Compound, Symmetry, Method, Result
C9H7FN2O, P212121, r²SCAN with spin–orbit coupling, spin-splitting energy ΔE (VB) 0.00 meV; spin-orbit-induced spin splitting in the conduction band 0.00 meV
GaFr2Cl5, I4mm, r²SCAN with spin–orbit coupling, spin-splitting energy ΔE (VB) 0.00 meV; spin-orbit-induced spin splitting in the conduction band 0.00 meV
ordered FeSe1.5S0.5, Pm, r²SCAN with spin–orbit coupling, spin-splitting energy ΔE (VB) 3 meV; spin-orbit-induced spin splitting in the conduction band 0.00 meV; conduction-band spin-splitting coefficient α 0.05 eV Å
C5H5N3OS, P21/c, r²SCAN with spin–orbit coupling, spin-splitting energy ΔE (VB) 0.00 meV; valence-band spin-splitting strength α_v 0.00 eV Å; spin-orbit-induced spin splitting in the conduction band 0.00 meV; conduction-band spin-splitting coefficient α 0.00 eV Å
LuCsTe2, P63/mmc, r²SCAN with spin–orbit coupling, spin-splitting energy ΔE (VB) 0.00 meV; valence-band spin-splitting strength α_v 0.00 eV Å; spin-orbit-induced spin splitting in the conduction band 0.00 meV; conduction-band spin-splitting coefficient α 0.00 eV Å
BaSrCdBiAs, Cmc21, r²SCAN with spin–orbit coupling, spin-splitting energy ΔE (VB) 78 meV; valence-band spin-splitting strength α_v 1.6 eV Å; spin-orbit-induced spin splitting in the conduction band 76 meV; conduction-band spin-splitting coefficient α 1.6 eV Å
strontium titanium oxide, P63/mmc, r²SCAN with spin–orbit coupling, spin-splitting energy ΔE (VB) 0.00 meV; valence-band spin-splitting strength α_v 0.00 eV Å; spin-orbit-induced spin splitting in the conduction band 0.00 meV; conduction-band spin-splitting coefficient α 0.00 eV Å
TlTaV2O8, Pnma, r²SCAN with spin–orbit coupling, spin-splitting energy ΔE (VB) 0.00 meV; valence-band spin-splitting strength α_v 0.00 eV Å; spin-orbit-induced spin splitting in the conduction band 0.00 meV; conduction-band spin-splitting coefficient α 0.00 eV Å
Ba3Ga2HfO8, P-3m1, r²SCAN with spin–orbit coupling, spin-splitting energy ΔE (VB) 0.00 meV; valence-band spin-splitting strength α_v 0.00 eV Å; spin-orbit-induced spin splitting in the conduction band 0.00 meV; conduction-band spin-splitting coefficient α 0.00 eV Å
Ga4Hg11As4Br16, C2/m, r²SCAN with spin–orbit coupling, spin-splitting energy ΔE (VB) 0.00 meV; valence-band spin-splitting strength α_v 0.00 eV Å; spin-orbit-induced spin splitting in the conduction band 0.00 meV; conduction-band spin-splitting coefficient α 0.00 eV Å
Cs3SbO4, Pnma, r²SCAN with spin–orbit coupling, spin-splitting energy ΔE (VB) 0.00 meV; valence-band spin-splitting strength α_v 0.00 eV Å; spin-orbit-induced spin splitting in the conduction band 0.00 meV; conduction-band spin-splitting coefficient α 0.00 eV Å
C13H13N3O2, P21, r²SCAN with spin–orbit coupling, spin-splitting energy ΔE (VB) 2 meV; spin-orbit-induced spin splitting in the conduction band 0.00 meV
Ag3ZrCl7, Cm, r²SCAN with spin–orbit coupling, spin-splitting energy ΔE (VB) 15 meV; spin-orbit-induced spin splitting in the conduction band 0.00 meV
PbBa3O4, C2/m, r²SCAN with spin–orbit coupling, spin-splitting energy ΔE (VB) 0.00 meV; valence-band spin-splitting strength α_v 0.00 eV Å; spin-orbit-induced spin splitting in the conduction band 0.00 meV; conduction-band spin-splitting coefficient α 0.00 eV Å
GaCuSeS, Cc, r²SCAN with spin–orbit coupling, spin-splitting energy ΔE (VB) 0.00 meV; valence-band spin-splitting strength α_v 0.21 eV Å; spin-orbit-induced spin splitting in the conduction band 0.00 meV; conduction-band spin-splitting coefficient α 0.22 eV Å
Lu2Br3, C2/m, r²SCAN with spin–orbit coupling, spin-splitting energy ΔE (VB) 0.00 meV; valence-band spin-splitting strength α_v 0.00 eV Å; spin-orbit-induced spin splitting in the conduction band 0.00 meV; conduction-band spin-splitting coefficient α 0.00 eV Å
Si5H8Cl4, I-4, r²SCAN with spin–orbit coupling, spin-splitting energy ΔE (VB) 0.00 meV; spin-orbit-induced spin splitting in the conduction band 0.00 meV
C6H6ClN3, P21/c, r²SCAN with spin–orbit coupling, spin-splitting energy ΔE (VB) 0.00 meV; valence-band spin-splitting strength α_v 0.00 eV Å; spin-orbit-induced spin splitting in the conduction band 0.00 meV; conduction-band spin-splitting coefficient α 0.00 eV Å
C28H22Cl2N4O8Re2, P-1, r²SCAN with spin–orbit coupling, spin-splitting energy ΔE (VB) 0.00 meV; valence-band spin-splitting strength α_v 0.00 eV Å; spin-orbit-induced spin splitting in the conduction band 0.00 meV; conduction-band spin-splitting coefficient α 0.00 eV Å
lanthanum sulfide chloride, P21/c, r²SCAN with spin–orbit coupling, spin-splitting energy ΔE (VB) 0.00 meV; valence-band spin-splitting strength α_v 0.00 eV Å; spin-orbit-induced spin splitting in the conduction band 0.00 meV; conduction-band spin-splitting coefficient α 0.00 eV Å
In6Sr2BaO12, P-6, r²SCAN with spin–orbit coupling, spin-splitting energy ΔE (VB) 3 meV; spin-orbit-induced spin splitting in the conduction band 0.00 meV
YSeO3F, P21/c, r²SCAN with spin–orbit coupling, spin-splitting energy ΔE (VB) 0.00 meV; valence-band spin-splitting strength α_v 0.00 eV Å; spin-orbit-induced spin splitting in the conduction band 0.00 meV; conduction-band spin-splitting coefficient α 0.00 eV Å
SnPtO4, I41md, r²SCAN with spin–orbit coupling, spin-splitting energy ΔE (VB) 190 meV; spin-orbit-induced spin splitting in the conduction band 4 meV
K5IO6, C2/m, r²SCAN with spin–orbit coupling, spin-splitting energy ΔE (VB) 0.00 meV; valence-band spin-splitting strength α_v 0.00 eV Å; spin-orbit-induced spin splitting in the conduction band 0.00 meV; conduction-band spin-splitting coefficient α 0.00 eV Å